{"compound": "a-InGaZnO4", "system": "O atom (bonded to 2 Ga and 1 Zn; 2.94 Å from the defect) at an O vacancy (charge +2; the missing O was bonded to 2 In and 1 Ga; nearest metals In at 2.3 Å, In at 2.5 Å, Ga at 3.0 Å, In at 3.2 Å and Ga at 3.4 Å)", "method": "HSE06 on r2SCAN geometries", "remark": "such values missed their lab check; a learned potential made the glass", "nuclear quadrupole coupling constant C_Q of ¹⁷O [MHz]": 4.58}
{"compound": "amorphous mixed oxide of indium, gallium and zinc in the atomic proportions 4:1:1", "system": "O atom (bonded to 2 In, 1 Ga and 1 Zn; 2.71 Å from the defect) at an O vacancy holding two H (charge +2; as one H on metal and a hydroxyl; the missing O was bonded to 3 In and 1 Zn; nearest metals Zn at 1.9 Å, In at 2.1 Å, In at 2.2 Å, In at 2.4 Å and In at 3.6 Å)", "method": "LAK on r2SCAN geometries", "remark": "such values missed their lab check; a learned potential made the glass", "nuclear quadrupole coupling constant C_Q of ¹⁷O [MHz]": -1.92}
{"compound": "amorphous mixed oxide of indium, gallium and zinc in the atomic proportions 3:1:2", "system": "O atom (bonded to 2 In and 1 Zn; 3.52 Å from the defect) at an O vacancy (charge +2; the missing O was bonded to 1 In and 3 Zn; nearest metals Zn at 2.2 Å, In at 2.3 Å, Zn at 2.5 Å, Zn at 2.5 Å and Zn at 3.4 Å)", "method": "r2SCAN meta-GGA", "remark": "such values missed their lab check; a learned potential made the glass", "nuclear quadrupole coupling constant C_Q of ¹⁷O [MHz]": 5.46, "η_Q": 0.28}
{"compound": "amorphous mixed oxide of indium, gallium and zinc in the atomic proportions 2:1:2", "system": "O atom (bonded to 2 In and 2 Zn; 3.60 Å from the defect) at interstitial H (charge +1; as a hydroxyl; nearest metals Zn at 2.5 Å, Zn at 2.6 Å, In at 2.8 Å, Zn at 2.9 Å and Zn at 3.0 Å)", "method": "HSE06 on r2SCAN geometries", "remark": "such values missed their lab check; a learned potential made the glass", "nuclear quadrupole coupling constant C_Q of ¹⁷O [MHz]": -1.86}